First-principles data

At the GGA-PBEsol level, Co (space group Fm3̄m) (in shear on (111) along [11-2], other stresses relaxed) (remark: past the first instability in PBEsol) shows a relative volume change at 10.5% shear strain of 0.4 %, a relative volume change at 12.2% shear strain of 0.4 %, a relative volume change at 14% shear strain of 0.6 %, a relative volume change at 15.7% shear strain of 0.7 %, a relative volume change at 17.5% shear strain of 0.8 % and a relative volume change at 21% shear strain of 1.0 %.
At the r²SCAN level, BeSe (beryllium selenide) (space group F4̄3m) (in shear on (111) along [1-10], other stresses relaxed) shows a relative volume change at 38.5% shear strain of -1.3 % and a relative volume change at 39.4% shear strain of -1.0 %.
According to GGA-PBEsol, Ni3Al (space group Pm-3m) (L12 structure, in tension along [110], other stresses relaxed) has a ΔV/V0 at 1% tensile strain of 0.4 %, a ΔV/V0 at 2.5% tensile strain of 1.0 %, a ΔV/V0 at 5% tensile strain of 1.7 %, a ΔV/V0 at 6.2% tensile strain of 1.9 %, a ΔV/V0 at 7.5% tensile strain of 2.0 % and a ΔV/V0 at 10% tensile strain of 2.0 %.
At the r²SCAN level, SiC (space group P6₃mc) (wurtzite structure, in tension along [0001], other stresses relaxed) shows a ΔV/V0 at 1% tensile strain of 0.9 %, a ΔV/V0 at 2.5% tensile strain of 2.2 %, a ΔV/V0 at 5% tensile strain of 4.4 %, a ΔV/V0 at 7.5% tensile strain of 6.8 %, a ΔV/V0 at 10% tensile strain of 9.2 % and a ΔV/V0 at 12.5% tensile strain of 11.7 %.
According to r²SCAN, a periodically ordered alloy containing 1 Be_Ru per 16 Ru lattice sites in Ru (space group P6₃/mmc) (neutral Ru15Be cell of symmetry P-6m2, in tension along [0001], other stresses relaxed) (remark: run without spin, though a magnetic state lies lower at the highest stress) has a ΔV/V0 at 1% tensile strain of 0.5 %, a ΔV/V0 at 2.5% tensile strain of 1.3 %, a ΔV/V0 at 5% tensile strain of 2.7 %, a ΔV/V0 at 7.5% tensile strain of 4.2 %, a ΔV/V0 at 10% tensile strain of 5.7 % and a ΔV/V0 at 12.5% tensile strain of 7.0 %.
According to r²SCAN, a periodically ordered alloy containing 1 Rh_Cu per 16 Cu lattice sites in Cu (space group Fm3̄m) (neutral Cu15Rh cell of symmetry Im-3m, in tension along [110], other stresses relaxed) has a ΔV/V0 at 10% tensile strain of 1.5 %.
According to r²SCAN, BAs (space group F4̄3m) (under a constant hydrostatic pressure of 8 GPa, in shear on (111) along [11-2], other stresses relaxed, stress and strain counted from the hydrostatic state) has a relative volume change at 1.4% shear strain of 0.0 %, a relative volume change at 3.5% shear strain of 0.0 %, a relative volume change at 7% shear strain of 0.0 %, a relative volume change at 10.5% shear strain of 0.0 %, a relative volume change at 14% shear strain of -0.1 % and a relative volume change at 17.5% shear strain of -0.2 %.
At the r²SCAN level, PdSi (palladium silicide) (space group Pnma) (MnP-type structure, axes b < a < c, in shear on (001) along [010], other stresses relaxed) (remark: the structure may change to another form before the highest stress; past the first instability in r2SCAN) shows a relative volume change at 17.5% shear strain of 0.8 %, a relative volume change at 21% shear strain of 0.8 %, a relative volume change at 24.5% shear strain of 0.9 %, a relative volume change at 26.6% shear strain of 1.0 %, a relative volume change at 28% shear strain of 1.2 % and a relative volume change at 29.8% shear strain of 1.3 %.
According to r²SCAN, GeTe (space group R3m) (polar rhombohedral structure, in shear on (01-1-1) along [10-11], other stresses relaxed) has a relative volume change at 1.4% shear strain of -0.5 %, a relative volume change at 2.4% shear strain of -0.7 %, a relative volume change at 3% shear strain of -0.7 %, a relative volume change at 3.5% shear strain of -0.8 % and a relative volume change at 3.9% shear strain of -0.8 %.
According to r²SCAN, Si3N4 (space group P31c) (α-Si3N4-type structure, in tension along [0001], other stresses relaxed) has a ΔV/V0 at 30% tensile strain of 14.1 %.
At the r²SCAN level, ZrN (zirconium nitride) (space group Fm3̄m) (in tension along [221], other stresses relaxed) shows a ΔV/V0 at 15% tensile strain of 7.6 %, a ΔV/V0 at 17.5% tensile strain of 9.0 %, a ΔV/V0 at 20% tensile strain of 10.4 %, a ΔV/V0 at 22.5% tensile strain of 11.7 %, a ΔV/V0 at 25% tensile strain of 13.4 % and a ΔV/V0 at 27.5% tensile strain of 15.3 %.
According to r2SCAN+rVV10, SnS₂ (tin sulfide) (space group P3̄m1) (1T polytype, in tension along [10-10], other stresses relaxed) (remark: past the first instability in r2SCAN+rVV10) has a ΔV/V0 at 15% tensile strain of 6.2 %, a ΔV/V0 at 17.5% tensile strain of 7.1 %, a ΔV/V0 at 18.8% tensile strain of 7.6 % and a ΔV/V0 at 20% tensile strain of 8.6 %.
At the r²SCAN level, NbN (niobium nitride) (space group Fm3̄m) (in compression along [111], other stresses relaxed) (remark: in r2SCAN the structure is unstable, or nearly so, even before it's strained) shows a relative volume change at 0.8% compressive strain of -0.2 %, a relative volume change at 2% compressive strain of -0.4 %, a relative volume change at 4% compressive strain of -1.0 %, a relative volume change at 6% compressive strain of -1.6 %, a relative volume change at 8% compressive strain of -2.1 % and a relative volume change at 10% compressive strain of -2.7 %.
At the r²SCAN level, InN (indium nitride) (space group P6₃mc) (wurtzite structure, in shear on (10-10) along [-12-10], other stresses relaxed) shows a relative volume change at 1.4% shear strain of 0.0 %, a relative volume change at 3.5% shear strain of -0.1 %, a relative volume change at 7% shear strain of -0.2 %, a relative volume change at 10.5% shear strain of -0.5 %, a relative volume change at 14% shear strain of -1.0 % and a relative volume change at 17.5% shear strain of -1.5 %.
According to r²SCAN, InAs (indium arsenide) (space group F4̄3m) (under a constant hydrostatic pressure of 8 GPa, in tension along [100], other stresses relaxed, stress and strain counted from the hydrostatic state) has a ΔV/V0 at 1% tensile strain of 0.2 %, a ΔV/V0 at 2.5% tensile strain of 0.4 %, a ΔV/V0 at 5% tensile strain of 0.9 %, a ΔV/V0 at 7.5% tensile strain of 1.4 %, a ΔV/V0 at 10% tensile strain of 1.9 % and a ΔV/V0 at 12.5% tensile strain of 2.4 %.
At the r²SCAN level, InP (indium phosphide) (space group F4̄3m) (under a constant hydrostatic pressure of 4 GPa, in tension along [100], other stresses relaxed, stress and strain counted from the hydrostatic state) (remark: past the first instability in r2SCAN) shows a ΔV/V0 at 25% tensile strain of 8.3 %.
According to r²SCAN, KTaO₃ (potassium tantalum oxide) (space group Pm3̄m) (cubic perovskite structure, in tension along [111], other stresses relaxed) (remark: run without spin, though a magnetic state lies lower at the highest stress; past the first instability in r2SCAN) has a ΔV/V0 at 45% tensile strain of 27.0 %, a ΔV/V0 at 47.5% tensile strain of 28.8 %, a ΔV/V0 at 50% tensile strain of 30.7 %, a ΔV/V0 at 52.5% tensile strain of 32.6 %, a ΔV/V0 at 55% tensile strain of 34.4 % and a ΔV/V0 at 57.5% tensile strain of 35.8 %.
According to r²SCAN, GaSb (gallium antimonide) (space group F4̄3m) (in shear on (001) along [110], other stresses relaxed) has a relative volume change at 1.4% shear strain of 0.0 %, a relative volume change at 3.5% shear strain of 0.0 %, a relative volume change at 7% shear strain of 0.1 %, a relative volume change at 10.5% shear strain of 0.2 %, a relative volume change at 14% shear strain of 0.4 % and a relative volume change at 17.5% shear strain of 0.5 %.
According to r²SCAN, CdTe (space group F-43m) (in shear on (110) along [001], other stresses relaxed) has a relative volume change at 21% shear strain of -1.4 %, a relative volume change at 24.5% shear strain of -2.4 % and a relative volume change at 25.4% shear strain of -3.4 %.
At the r²SCAN level, AlSb (aluminum antimonide) (space group F4̄3m) (in shear on (111) along [11-2], other stresses relaxed) shows a relative volume change at 21% shear strain of -1.3 %, a relative volume change at 24.5% shear strain of -1.9 %, a relative volume change at 28% shear strain of -2.6 %, a relative volume change at 31.5% shear strain of -3.5 %, a relative volume change at 35% shear strain of -4.4 % and a relative volume change at 38.5% shear strain of -5.5 %.
According to r²SCAN, the Al-Sc compound Al₃Sc (space group Pm3̄m) (L12 structure, in biaxial tension in (111), equal strains in the plane, free along its normal) (remark: past the first instability in r2SCAN) has a dilatation (V − V0)/V0 at ε_biaxial = 12% of 19.4 %, a dilatation (V − V0)/V0 at ε_biaxial = 14% of 22.6 %, a dilatation (V − V0)/V0 at ε_biaxial = 16% of 25.7 %, a dilatation (V − V0)/V0 at ε_biaxial = 18% of 29.0 %, a dilatation (V − V0)/V0 at ε_biaxial = 20% of 32.3 % and a dilatation (V − V0)/V0 at ε_biaxial = 22% of 35.6 %.
According to r²SCAN, IrO₂ (iridium oxide) (space group P4₂/mnm) (rutile-type structure, in shear on (110) along [001], other stresses relaxed) has a relative volume change at 1.4% shear strain of 0.0 %, a relative volume change at 3.5% shear strain of 0.0 %, a relative volume change at 7% shear strain of 0.0 %, a relative volume change at 10.5% shear strain of -0.1 %, a relative volume change at 14% shear strain of -0.1 % and a relative volume change at 17.5% shear strain of -0.1 %.
According to r²SCAN, Mo₂C (molybdenum carbide) (space group Pbcn) (ζ-Fe2N-type structure, axes a < c < b, in tension along [010], other stresses relaxed) (remark: past the first instability in r2SCAN) has a ΔV/V0 at 12.5% tensile strain of 5.8 %, a ΔV/V0 at 15% tensile strain of 6.9 %, a ΔV/V0 at 17.5% tensile strain of 7.6 % and a ΔV/V0 at 20% tensile strain of 8.3 %.
At the r²SCAN level, CaO (calcium oxide) (space group Fm3̄m) (in shear on (111) along [11-2], other stresses relaxed) (remark: past the first instability in r2SCAN) shows a relative volume change at 42% shear strain of 17.6 %, a relative volume change at 45.5% shear strain of 20.7 %, a relative volume change at 49% shear strain of 23.9 % and a relative volume change at 52.5% shear strain of 27.3 %.
At the r²SCAN level, the Ta-Al compound TaAl₃ (space group I4/mmm) (D022 structure, under a constant hydrostatic pressure of 4 GPa, in shear on (001) along [010], other stresses relaxed, stress and strain counted from the hydrostatic state) shows a relative volume change at 21% shear strain of 3.4 %.
At the r²SCAN level, an ordered alloy with Be on 1 of 16 Mo sites in Mo (space group Im-3m) (neutral Mo15Be cell of symmetry Pm-3m, in tension along [100], other stresses relaxed) shows a ΔV/V0 at 13.8% tensile strain of 4.8 % and a ΔV/V0 at 15% tensile strain of 4.7 %.
According to r²SCAN, HfC (hafnium carbide) (space group Fm3̄m) (in tension along [110], other stresses relaxed) has a ΔV/V0 at 1% tensile strain of 0.6 %, a ΔV/V0 at 2.5% tensile strain of 1.5 %, a ΔV/V0 at 5% tensile strain of 3.1 %, a ΔV/V0 at 7.5% tensile strain of 4.7 %, a ΔV/V0 at 10% tensile strain of 6.4 % and a ΔV/V0 at 12.5% tensile strain of 8.0 %.
At the r²SCAN level, NiSi (space group Pnma) (MnP-type structure, axes b < a < c, in hydrostatic tension) (remark: past the first instability in r2SCAN) shows a dilatation (V − V0)/V0 at mean linear strain εm = 8% of 25.9 %, a dilatation (V − V0)/V0 at mean linear strain εm = 10% of 33.0 % and a dilatation (V − V0)/V0 at mean linear strain εm = 12% of 39.5 %.
At the r²SCAN level, SiO₂ (space group P4₂/mnm) (rutile-type structure, in tension along [110], other stresses relaxed) shows a ΔV/V0 at 1% tensile strain of 0.8 % and a ΔV/V0 at 2.5% tensile strain of 2.1 %.
According to r²SCAN, AlN (aluminum nitride) (space group F4̄3m) (in shear on (111) along [11-2], other stresses relaxed) has a relative volume change at 21% shear strain of -1.8 %, a relative volume change at 24.5% shear strain of -2.5 %, a relative volume change at 28% shear strain of -3.3 %, a relative volume change at 31.5% shear strain of -4.2 %, a relative volume change at 35% shear strain of -5.2 % and a relative volume change at 38.5% shear strain of -6.4 %.
At the r²SCAN level, ZnSe (space group F-43m) (in tension along [110], other stresses relaxed) shows a ΔV/V0 at 1% tensile strain of 0.4 %, a ΔV/V0 at 2.5% tensile strain of 1.0 %, a ΔV/V0 at 5% tensile strain of 1.9 %, a ΔV/V0 at 7.5% tensile strain of 2.7 %, a ΔV/V0 at 10% tensile strain of 3.3 % and a ΔV/V0 at 12.5% tensile strain of 3.9 %.
At the r²SCAN level, Pd₂Si (palladium silicide) (space group P6̄2m) (Fe2P-type structure, in tension along [10-10], other stresses relaxed) shows a ΔV/V0 at 1% tensile strain of 0.1 % and a ΔV/V0 at 2.5% tensile strain of 0.4 %.